{"formula": "tetragonal InGa₂Te₄", "sg": "I4̄", "case": "neutral Va(Te), 35-atom cell, from the pure elements", "xc": "DFT-PBEsol", "formation energy [eV]": -0.50}
{"formula": "hexagonal Y₃CuSiS₇", "sg": "P6₃", "case": "Cl(S) (site 1 of 3), 1 in 28", "xc": "r2SCAN+SOC", "remark": "doubtful: it includes the strain energy of another functional's geometry", "substitution energy [eV]": 1.29}